## rutile titanium(IV) oxide (space group P42/mnm), Pd on the Ti site, charge +2, spin 1, about Cs symmetry, nucleus: Ti with 6 O at 1.81 to 2.14 Å, 2.14 Å from the atom with the most spin
HSE06 results
remark: hardly checked against measurements for such a metal; a lower, rearranged state exists
isotropic hyperfine parameter a for ⁴⁷Ti: 3.04 MHz
⁴⁷Ti anisotropic hyperfine coupling b (A∥ = a + 2b): -0.06 MHz

## amorphous oxide of In and Ga in the atomic ratio 1:5, O atom (bonded to 1 In and 2 Ga; 3.56 Å from the defect) at an O vacancy (charge +2; the missing O was bonded to 3 Ga; nearest metals Ga at 2.1 Å, Ga at 2.4 Å, Ga at 3.0 Å, Ga at 3.1 Å and Ga at 3.6 Å)
LAK on r²SCAN geometries results
remark: such values missed their lab check; a learned potential made the glass; includes a lasting rearrangement of the glass; the sign means little, as η is near 1
¹⁷O quadrupolar coupling constant C_Q: -4.47 MHz